Simulation summary

We ran DFT-r2SCAN on Bi migration by the vacancy mechanism in Ti5Si3 (space group P63/mcm) (on Ti's site, paired with a vacancy of Ti) and found that its magnetic moment of Bi (at the transition state) is 0 μB, its relaxation volume (at the transition state) is 12.7 Å³, its shortest Bi-Si distance (at the transition state) is 2.69 Å and its shortest Bi-Ti distance (at the transition state) is 2.76 Å.